DFT results

| Compound | Symmetry | Functional | Lattice constant a [Å] | Calculated density [g/cc] | Mean NN distance [Å] |
|---|---|---|---|---|---|
| FeCoMn2 | Fm-3m, #225 | DFT-PBEsol | 5.578 | 8.600 | 2.415 |